DFT results

Calculations on Ca2LaFeO6 (space group #148) (-3.6% (0001) biaxial strain) with DFT (PBE) yield a largest single-site spin moment (m_max) of 2.311 Bohr magnetons, an energy relative to the unstrained structure of 31.50 meV/atom and a mean in-plane stress (negative in compression) of -10.67 GPa. With PBE0@PBE, we obtain for cubic BaSnO3 (space group Pm-3m) a theoretical VBM–CBM gap of 2.7 eV. Experimentally, it has a band gap of 3.1 eV (perovskite). With TPSS, we obtain for Ti3CN2 (space group #12) (Immm ordering) (remark: doubtful: it includes the strain energy of another functional's geometry) an energy relative to the C2/c ordering of 1.284 meV/atom. Calculations on MgZnO2 (space group #26) (+3% strain applied along the [100] axis) with AM05 yield an energy relative to the unstrained structure of 3.550 meV/atom and a uniaxial normal stress (compression negative) of 3.120 GPa. Calculations on HfNiGe2 (space group #31) (+2.4% strain applied along the [001] axis) with SevenNet-0 (machine-learned potential) yield a mean atomic volume of 16 Å³/atom. Calculations on Si2GeSn (space group #115) (+2% (001) biaxial strain) with MS2 yield a theoretical VBM–CBM gap of 0.5 eV. Calculations on Ga2TeSe (space group #164) (ordered, space group P-3m1, 15% unlike pairs) with SevenNet-l3i5+D3(BJ) (machine-learned potential) yield an E_form of -0.4 eV per atom. With DFT (PBEsol), we obtain for orthorhombic NiSi (space group #62) (-3% (010) biaxial strain) an energy relative to the unstrained structure of 13.06 meV/atom and a mean in-plane stress (negative in compression) of -5.652 GPa. Calculations on Mg2SSe (space group #166) with MACE-MPA-0 (machine-learned potential) yield a mean atomic volume of 19 Å³/atom. Calculations on Cu3FeSi4 (space group #146) (at 7.5 GPa) with DFT (PBEsol) yield an average DOS within approximately ±0.2 eV of the Fermi level of 0.411 states/eV per atom. Calculations on RuCo (space group R-3m) with r2SCAN meta-GGA (remark: not the ground state; doubtful) yield a mean atomic volume of 13 Å³/atom. Calculations on Co (space group #139) with DFT-LDA yield a net spin moment of 1.6 μB per atom. In experiments on Co (P63/mmc), the saturation moment per atom is 1.72 μB (bulk). Calculations on As2Te2S (space group #160) with DFT-LDA (remark: doubtful: the gap is so narrow that the bands may be inverted) yield a reciprocal of the direction-averaged inverse hole effective mass of 0.036 m_0. With MACE-MPA-0 (machine-learned potential), we obtain for HfWSn2O8 (space group #47) a shear modulus (VRH average) of 75.99 GPa and a Hill-averaged Young's modulus of 200.7 GPa. Calculations on SnGe7S2Se6 (space group #6) (+1.6% biaxial strain parallel to (001), zero out-of-plane strain) with rev-vdW-DF2 yield a mean nearest-neighbor separation of 2.553 Å, a shortest Sn nearest-neighbour distance of 2.687 Å and a first-shell Sn bond distance (max.) of 2.764 Å. With RPBE, we obtain for MgCd2S2Se (space group #156) a mean atomic volume of 27 Å³/atom. With r2SCAN meta-GGA, we obtain for Sc2AlN3 (space group #12) a reciprocal of the direction-averaged inverse hole effective mass of 0.354 m_0. With DFT (PBE), we obtain for Sn3SiO8 (space group #148) a c13 of 103.4 GPa, a c33 of 413.7 GPa, a c44 of 89.45 GPa, a polycrystalline Poisson's ratio ν (Hill average) of 0.283, a longitudinal acoustic velocity (polycrystalline average) of 7.242 km/s and a polycrystalline transverse sound velocity of 3.983 km/s. With MACE-MPA-0 (machine-learned potential), we obtain for Tm4MgHgS8 (space group #216) a frequency of the lowest Γ-point optical mode (negative values denote imaginary frequencies) of 43.75 1/cm. With DFT (PBEsol), we obtain for Sr2MgWO6 (space group Fm-3m) an E_form of -2.8 eV per atom. With HSE06@PBE, we obtain for Ga8Te3Se3S2 (space group Cm) (+1.5% uniaxial strain along [010]) a theoretical smallest direct gap of 1.142 eV. With DFT (PBEsol), we obtain for GeSnO4 (space group #150) a mean atomic volume of 20 Å³/atom. With PET-OMAD-S (machine-learned potential), we obtain for K3NaCr2O8 (space group P-3m1) (at 1.5 GPa) a frequency of the lowest Γ-point optical mode (negative values denote imaginary frequencies) of 23.44 1/cm. Calculations on GeSi3 (space group #156) (-1% (10-10) biaxial strain) with DFT-LDA yield a c of 6.286 Å, a crystallographic density D_x of 3.259 g/cm3, a mean nearest-neighbor separation of 2.341 Å, a shortest Ge nearest-neighbour distance of 2.354 Å, a first-shell Ge bond distance (max.) of 2.377 Å and a lattice strain Δd/d_0 of the (10-10) planes of 0.510 %.